[HSE06] GaAs (gallium arsenide), vacancy–O complex (V_{Ga}–O_{As}), overall spin moment 2 μB when the defect charge is 0, 1 μB when it is -1 (remark: such values missed their lab check): accepting-mode phonon energy ħΩ for charge state 0, along the 0/-1 configuration coordinate = 10 meV, Franck–Condon relaxation energy in charge state -1 after a vertical transition from charge state 0 = 0.23 eV, Huang–Rhys factor in charge state -1, starting from the geometry of charge state 0 = 18, accepting-mode phonon energy ħΩ for charge state -1, along the 0/-1 configuration coordinate = 12 meV, full width at half maximum of the emission band at 0 K for electron capture at charge 0 = 0.13 eV
[rev-vdW-DF2] bare (101̄0)-oriented GaN surface, ordered monolayer of the thiol C6H6S (R-SH → RS* + H*, R = phenyl, H* on a surface anion), grafting density 4.06 molecules/nm², 2 per simulation cell (remark: not checked against measurements): ΔE_rxn per molecule (vs uncoated surface + gas, negative if favourable) = -2.94 eV, ΔE_rxn per unit area (vs uncoated surface + gas, negative if exothermic) = -11.9 eV/nm²
[r²SCAN+rVV10] borophosphosilicate glass (Si₂₈B₆P₄O₇₅, B:P:Si = 3:2:14), reaction P=O + HCl → P(Cl)-OH of one molecule with one P=O bond, bond length 1.45 Å, P=O site chosen for a low transition state and low product, attacked atom P (4 O), double-bond atom O (1 P) (remark: this method missed its lab check on reaction energies; the glass is a bond-switching model): reaction energy relative to the gas-phase molecule and the pristine glass (negative = exothermic) = 0.26 eV
[r²SCAN on HSE06 geometries] beta-gallium oxide (C2/m), substitutional S on the O site (S_{O}), charge +3, spin 1/2, on the O site with 3 Ga at a mean 1.91 Å, about C1 symmetry, nucleus: O with 1 S at 1.58 Å and 1 Ga at 2.02 Å, 1.58 Å from the atom with the most spin (remark: this charge is never the stable one): quadrupolar coupling constant χ of oxygen-17 = -9.28 MHz, Voronoi spin population of the atom = 0.166 electrons
[r²SCAN ΔSCF on r²SCAN+rVV10 geometries] clean (101̄0) surface of β-Si₃N₄, Si atom (in SiH3; bonded to 3 H, and to N of the surface) of reacted SiH4 (split into SiH3 (on N) and H (on Si)), coverage = 0.76/nm2 (remark: not checked against measurements; other products may be lower): Si 2p3/2 core-level shift with respect to Si bound to 4 H atoms in gaseous SiH₄ = -0.59 eV, initial-state part of BE(Si 2p3/2) − BE(2p3/2 of Si bonded to 4 H in SiH₄ gas) = 0.93 eV, final-state component ΔE_final of the Si 2p3/2 shift from Si bonded to 4 H in SiH₄ gas = -1.52 eV
[r²SCAN+rVV10] Ge(100)-2×1 with the dangling bond of every dimer atom saturated by one H, etch step (*Ge)2(*GeH)GeH + F2(g) → (*Ge)(*GeH)GeHF + *GeF (F2 breaking the Ge-Ge back bond), computational cell spanning 1.28 nm² in the surface plane (remark: its k-points omit Γ, so the gap may be too wide): highest occupied level of the slab relative to the vacuum level before reaction = -4.93 eV, pre-reaction lowest unoccupied energy level of the slab with respect to vacuum = -3.54 eV, highest occupied orbital energy ε_HOMO of the slab relative to E_vac (post-step, any volatile product removed) = -5.30 eV, vacuum-aligned lowest unoccupied level of the product slab, free of gaseous products = -3.87 eV
[DD-r²SCAN] ZnO (zinc oxide), vacancy–vacancy complex (V_{Zn}–V_{O}), overall spin moment 1 μB when the defect charge is +1, 0 μB when it is 0: (0/+1) thermodynamic transition level above the valence band edge = 0.96 eV, (0/+1) thermodynamic transition level below the conduction band edge = 2.39 eV
[r2SCAN] V_Si close to the interface between nitrided SiO₂ and the polar faces of 4H-SiC, 0.6 Å into the 4H-SiC from interface 1, the Si face, (0001), of 4H-SiC against nitrided SiO2, at a site bonded to 3 C + 1 N (remark: one site in one model; a broken-symmetry spin state; the same calculation in HSE06 missed its lab check): effective electron correlation energy, U_eff, of the defect in charge state -2 = 0.97 eV